Computed values

otherwise Cl-terminated Si(001)-(2×1), reaction Si(SiH3)4(g) → Si(SiH3)3* + SiH3* (dissociative adsorption) at the two atoms of one dimer (bare Si and bare Si), 2.36 nm² cell by HSE06-D3(BJ)//r2SCAN+rVV10 with a ωB97M-V cluster correction (remark: r2SCAN+rVV10 missed its lab check on barriers) -> E_act (adsorbed reactants → TS) 1.43 eV, energy of the transition state with respect to the infinitely separated reactants 0.12 eV, reverse barrier 2.36 eV, overall barrier E_b (biggest climb from any state to a downstream state in the energy diagram) 1.43 eV
hydroxylated (101) surface of α-cristobalite SiO2, 4.9 OH nm⁻², all single silanols, reaction O-H* + GaMe3 → O-GaMe2* + CH4 (first ligand exchange), 1.63 nm² cell by rev-vdW-DF2//r2SCAN+rVV10 (remark: r2SCAN+rVV10 missed its lab check on barriers) -> barrier height referenced to the adsorbed state 0.66 eV, TS energy vs. separated reactants 0.01 eV, energy barrier of the reverse surface reaction, from adsorbed products 1.55 eV, max(E_j − E_i) over all states i and later states j of the reaction path, including the desorbed state 0.66 eV